{"formula": "rhombohedral In2O3", "case": "Zn on the In site, 1/12 substitution", "xc": "DFT (PBEsol)", "M_tot per cell [μB]": 1, "highest spin magnetic moment among all atomic sites [μB]": 0.125}
{"formula": "TiSiC2", "sg": "P3m1", "case": "neutral Ti vacancy (site 3 of 3), 36 atoms/cell", "xc": "r2SCAN meta-GGA", "remark": "doubtful: the moment doesn't fit the electron count, so bands are partly filled on this k-mesh", "M_tot per cell [μB]": 1.842, "highest spin magnetic moment among all atomic sites [μB]": 0.336}
{"formula": "Tl3AsSe3", "sg": "R3m", "case": "Ti on the Tl site, 1/12 substitution", "xc": "DFT-LDA", "remark": "doubtful: the moment doesn't fit the electron count, so bands are partly filled on this k-mesh", "M_tot per cell [μB]": 0.753, "highest spin magnetic moment among all atomic sites [μB]": 0.336}
{"formula": "BaSb2O6", "sg": "P-31m", "case": "neutral Sb vacancy, 27 atoms/cell", "xc": "DFT (PBE)", "M_tot per cell [μB]": 5, "highest spin magnetic moment among all atomic sites [μB]": 0.718}
{"formula": "BiSbSe2Te", "case": "I on the Se site (next to 1 Bi and 2 Sb) in a sheet, 1/8 substitution", "xc": "DFT (PBEsol)", "remark": "doubtful", "M_tot per cell [μB]": 0.383, "highest spin magnetic moment among all atomic sites [μB]": 0.021}
{"formula": "Ga4AlP5", "sg": "Imm2", "case": "neutral Ga vacancy (site 2 of 2), 30-atom cell", "xc": "DFT (PBE)", "remark": "doubtful", "M_tot per cell [μB]": 0.272, "highest spin magnetic moment among all atomic sites [μB]": 0.083}
{"formula": "Mg4HfN4 (magnesium hafnium nitride)", "sg": "P-43m", "case": "C on the N site, 1/16 substitution", "xc": "DFT-LDA", "M_tot per cell [μB]": 1, "highest spin magnetic moment among all atomic sites [μB]": 0.192}
{"formula": "Ga12SbTe8Se3", "sg": "P3", "case": "distant dopant pair", "xc": "r2SCAN+D4", "remark": "doubtful", "M_tot per cell [μB]": 0.250, "highest spin magnetic moment among all atomic sites [μB]": 0.025}
{"formula": "BeZnO2", "sg": "P3m1", "case": "Li substituting for Zn, 1 in 9", "xc": "DFT (PBEsol)", "remark": "doubtful", "M_tot per cell [μB]": 0.000, "highest spin magnetic moment among all atomic sites [μB]": 0.000}
{"formula": "Ge3Si3N8", "sg": "Cc", "case": "C substituting for N (site 4 of 8), 1 in 16", "xc": "DFT (PBE)", "remark": "doubtful", "M_tot per cell [μB]": 0.500, "highest spin magnetic moment among all atomic sites [μB]": 0.201}
{"formula": "In3Ga2As3Sb2", "sg": "Cm", "case": "neutral In vacancy (next to 1 As and 3 Sb), 30 atoms/cell", "xc": "r2SCAN+D4", "remark": "doubtful", "M_tot per cell [μB]": 0.989}
{"formula": "Si5GeN8", "sg": "I-4", "case": "In on the Si site (site 2 of 2), 10% In doping", "xc": "r2SCAN meta-GGA", "M_tot per cell [μB]": 1, "highest spin magnetic moment among all atomic sites [μB]": 0.085}